When Lu2NBr3 [C2/m] is calculated with r²SCAN+rVV10, the number of electrons in occupied 5d states per Lu atom is 1.5, the centroid of the occupied Lu 5d PDOS (E_VBM = 0) is -2.39 eV, the number of electrons in occupied 4f states per Lu atom is 14, the centroid of the occupied Lu 4f PDOS (E_VBM = 0) is -3.36 eV, the number of electrons in occupied 2p states per N atom is 4.2 and the centroid of the occupied N 2p PDOS (E_VBM = 0) is -1.33 eV.
We ran DFT-r2SCAN on Au3Er3Sb4 [I-43d] and found that its number of electrons in occupied 5d states per Er atom is 2.1, its centroid of the occupied Er 5d PDOS (E_VBM = 0) is -2.70 eV, its number of electrons in occupied 5d states per Au atom is 9.6, its centroid of the occupied Au 5d PDOS (E_VBM = 0) is -5.32 eV, its number of electrons in occupied 5s states per Sb atom is 1.6 and its centroid of the occupied Sb 5s PDOS (E_VBM = 0) is -9.27 eV.
When LaAu2InGa [P4/nmm] is calculated with DFT-r2SCAN, the number of electrons in occupied 5d states per La atom is 2.1, the centroid of the occupied La 5d PDOS (E_F = 0) is -2.21 eV, the number of electrons in occupied 4f states per La atom is 0.1, the centroid of the occupied La 4f PDOS (E_F = 0) is -1.67 eV, the number of electrons in occupied 5d states per Au atom is 9.5 and the centroid of the occupied Au 5d PDOS (E_F = 0) is -4.99 eV.
We ran DFT-r2SCAN on LiScO2 [I41/amd] and found that its number of electrons in occupied 3d states per Sc atom is 1.3, its centroid of the occupied Sc 3d PDOS (E_VBM = 0) is -2.23 eV, its number of electrons in occupied 2p states per O atom is 5.1 and its centroid of the occupied O 2p PDOS (E_VBM = 0) is -1.66 eV.
When CoMnSb [P4/nmm] is calculated with DFT-r2SCAN, the number of electrons in occupied 5p states per Sb atom is 3.8 and the centroid of the occupied Sb 5p PDOS (E_F = 0) is -3.96 eV.
When ZnAu4Sc2La [R-3m] is calculated with DFT-r2SCAN, the number of electrons in occupied 5d states per Au atom is 9.6, the centroid of the occupied Au 5d PDOS (E_F = 0) is -5.12 eV, the number of electrons in occupied 3d states per Zn atom is 10 and the centroid of the occupied Zn 3d PDOS (E_F = 0) is -7.54 eV.
We ran DFT-r2SCAN on Cu4Hf7S16 [R3m] and found that its number of electrons in occupied 3d states per Cu atom is 9.7, its centroid of the occupied Cu 3d PDOS (E_VBM = 0) is -1.68 eV, its number of electrons in occupied 5d states per Hf atom is 2.6, its number of electrons in occupied 3p states per S atom is 4.7 and its centroid of the occupied S 3p PDOS (E_VBM = 0) is -3.31 eV.
When VAg2LiS4 [I-42m] is calculated with DFT-r2SCAN, the number of electrons in occupied 4d states per Ag atom is 9.7, the centroid of the occupied Ag 4d PDOS (E_VBM = 0) is -3.42 eV, the number of electrons in occupied 3d states per V atom is 3.7, the centroid of the occupied V 3d PDOS (E_VBM = 0) is -2.81 eV, the number of electrons in occupied 3p states per S atom is 4.8 and the centroid of the occupied S 3p PDOS (E_VBM = 0) is -2.90 eV.